Computed values

Q: What does DFT (r2SCAN) give for the (112̄0) face of La₂ZnVO₆ (R3̄, #148) (8.4 Å film)?
A: The magnetic moment is 0.1 μB/atom.

Task: estimate the hybrid DFT (HSE06) result for a (101̄0) thin film of Co₃AuSn₂ (about 11 Å thick (on the ordered crystal's own axes), with Bi for the outermost Sn).
Answer: magnetic moment 0.8 μB/atom

Q: What does DFT (LDA) give for a (112̄0) thin film of NaTiS₂ (sodium titanium disulfide) (about 10 Å thick, with Li for the outermost Na)?
A: The magnetic moment is 0.0 μB/atom.

Q: What does DFT (r2SCAN) give for the (112̄0) face of Mn₂Rh₃Ge (P3̄m1, #164) (8.5 Å film)?
A: The magnetic moment is 1.6 μB/atom.

Q: What does DFT (PBEsol) give for the (112̄0) face of Hf₂TiVN₄ (R3̄m, #166) (7.7 Å film)?
A: The magnetic moment is 0.1 μB/atom.

Q: What does hybrid DFT (HSE06) give for the (100) face of Cu₂MnSiS₄ (I4̄2m, #121) (10.6 Å film)?
A: The magnetic moment is 0.6 μB/atom.

Q: What does hybrid DFT (HSE06) give for the (100) face of Mn₂Zn₅ (C2/c, #15) (11.7 Å film) (remark: not the ground state)?
A: The magnetic moment is 1.1 μB/atom.

Task: estimate the DFT (PBEsol) result for a (001) film of CoNi2 (about 10 Å thick, with Ru for the outermost Ni).
Answer: magnetic moment 1.2 μB/atom

Q: What does DFT (PBEsol) give for Nd2BiSb3O8I2 (I4mm)?
A: The magnetic moment is 0.4 μB/atom.

Task: estimate the DFT (r2SCAN) result for BaEuH₂Cl₂ (Imma, #74).
Answer: magnetic moment 1.2 μB/atom

Q: What does HISS give for Fe₃Ni (R3̄m, #166)?
A: The magnetic moment is 2.4 μB/atom.

Task: estimate the DFT (PBEsol) result for HfZrIrCo (F-43m) (remark: not the ground state).
Answer: magnetic moment 0.2 μB/atom